{"formula": "CdCa2I6", "sg": "C2/m", "case": "freestanding sheet, 3 layers thick", "xc": "r2SCAN+D3(BJ)", "calculated Eg^dir [eV]": 3.168}
{"formula": "PdRh5", "sg": "P4/mmm", "xc": "HSE", "electronic density of states near the Fermi level (within about 0.2 eV) [states/eV per atom]": 0.994}
{"formula": "Ga4NAs3", "sg": "Amm2", "case": "neutral Li interstitial, 32-atom cell", "xc": "r²SCAN", "electronic density of states near the Fermi level (within about 0.4 eV) [states/eV per atom]": 0.094}
{"formula": "Ta3WCo8", "sg": "P3m1", "xc": "PBEsol+DMFT", "largest long-lived d-shell local moment in the paramagnetic state [Bohr magnetons]": 0.300, "maximum instantaneous local moment of a d shell [Bohr magnetons]": 1.492}
{"formula": "FeLa2LiO6", "sg": "R-3", "xc": "PBEsol+DMFT", "remark": "not the ground state", "largest long-lived d-shell local moment in the paramagnetic state [Bohr magnetons]": 2.836, "maximum instantaneous local moment of a d shell [Bohr magnetons]": 3.105}
{"formula": "WSeTe", "sg": "Pmmn", "case": "As substituting for Se, 1 in 8", "xc": "rVV10", "substitution energy E_sub [eV]": 1.23}
{"formula": "RhAg2SrF8", "sg": "P2/m", "case": "neutral silver monovacancy (V_Ag), 36-atom supercell", "xc": "HSE12s", "M_tot per cell [Bohr magnetons]": 4, "largest atomic spin magnetic moment [Bohr magnetons]": 0.734}
{"formula": "La6PSb5 (010) surface", "sg": "C2/m", "case": "6.8-Å-thick slab", "xc": "GGA-PBEsol", "E_vac − EF [eV]": 3.69}
{"formula": "Mg3Au2In2Ge2", "sg": "Cm", "xc": "MACE-MPA-0 (machine-learned potential)", "remark": "doubtful: the cell and its end members may not have kept one structure", "energy relative to the composition-weighted average of Mg3Au2Ge4 and Mg3Au2In4 in their C2/m forms [meV/atom]": 10.05}
{"formula": "SrAg2Al2", "sg": "Cmme", "xc": "r²SCAN", "electronic density of states near the Fermi level (within about 0.4 eV) [states/eV per atom]": 0.470}
{"formula": "Ga2Ti5N3", "sg": "R-3m", "case": "hafnium at the titanium position (Hf_Ti) (site 1 of 3), doped with 20% hafnium", "xc": "HSE", "electronic density of states near the Fermi level (within about 0.4 eV) [states/eV per atom]": 0.348}
{"formula": "NbBa3NaO6", "sg": "R-3c", "case": "neutral barium interstitial (Ba_i), 44-atom supercell", "xc": "GGA-PBEsol", "calculated max. energy gap near EF [eV]": 3.200, "calculated highest occupied to lowest unoccupied eigenvalue gap [eV]": 0.000}
{"formula": "Zn4CoSc5", "sg": "P4/mmm", "case": "mercury at the zinc position (Hg_Zn) (8-fold site), 1 in every 16 substituted", "xc": "GGA-PBEsol", "substitution energy E_sub [eV]": -0.24}
{"formula": "AlIrSc2", "sg": "Fm-3m", "case": "neutral aluminum monovacancy (V_Al), 32-atom supercell", "xc": "HSE03", "electronic density of states near the Fermi level (within about 0.4 eV) [states/eV per atom]": 0.362}
{"formula": "In5GaTe4Se2", "sg": "P3m1", "case": "neutral Se vacancy (next to 6 In), 36-atom cell", "xc": "HSE", "electronic density of states near the Fermi level (within about 0.4 eV) [states/eV per atom]": 0.272}
{"formula": "BaHOBr (010) surface", "sg": "Pnma", "case": "4.3-Å-thick slab", "xc": "GGA-PBEsol", "surface energy γ [J/m²]": 0.30}